Ta2ErN4 (#62), neutral N-site vacancy, μ_N at the N-rich limit by r2SCAN => defect formation energy 3.04 eV
Ba7U7O24 (P1), neutral O vacancy, O-rich by r2SCAN+U => defect formation energy 4.66 eV
Ag2MgSiS4 (I-42m), neutral S vacancy, S-rich by HSE06 => defect formation energy 2.75 eV
NbV2C2 (R-3m), neutral C vacancy, C-rich by r2SCAN => defect formation energy 1.47 eV